[r²SCAN] CsMgRhCl6 [P312]: computed direct gap Eg,dir = 2.304 eV